Simulation summary

Ga27As25N2 (space group P1)
functional: HSE06
calculated energy gap: 0.8 eV

SrMg5Ge3 (space group P63/mmc)
functional: r2SCAN
total magnetic moment per atom: 0.0 Bohr magnetons per atom

orthorhombic copper selenide (Cu2Se3) (space group Fdd2)
functional: r2SCAN
mean atomic volume: 21 A^3/atom

orthorhombic magnesium oxide (Mg5O3) (space group Immm)
functional: r2SCAN
mass per unit volume: 2.87 g cm⁻³
formation energy with respect to competing phases: 298 meV per atom
atomization energy per atom: 4.07 eV atom⁻¹

CaLaNi6Cu4 (space group P6/mmm)
functional: PBEsol
total magnetic moment per atom: 0.0 Bohr magnetons per atom

In2RuO5 (space group Pnma)
functional: r2SCAN
formation enthalpy: -1.5 eV atom⁻¹

orthorhombic lithium tantalum nitride (LiTa3N4) (space group Pnnm)
functional: r2SCAN
formation enthalpy: -1.4 eV atom⁻¹

BaCuFeF6 (space group R-3m)
functional: r2SCAN+U
mass per unit volume: 4.21 g cm⁻³
formation energy with respect to competing phases: 135 meV per atom

orthorhombic indium vanadium oxide (InVO4) (space group Pmc2_1), no spin
functional: r2SCAN
formation enthalpy: -2.0 eV atom⁻¹

monoclinic lanthanum zinc nickel sulfide (La2ZnNiS6) (space group Pc)
functional: r2SCAN+rVV10
mass per unit volume: 4.77 g cm⁻³
formation energy with respect to competing phases: 108 meV per atom
atomization energy per atom: 4.85 eV atom⁻¹
DOS at the Fermi level: 0.11 per eV per atom

monoclinic AuGaSiO5 (space group C2/m)
functional: r2SCAN
calculated minimum direct band gap: 2.77 eV

V2O5 (space group F-43m)
functional: r2SCAN+rVV10
formation enthalpy: -2.2 eV atom⁻¹
expt.: V2O5 (Pmmn): formation enthalpy = -1559 kJ/mol (298 K)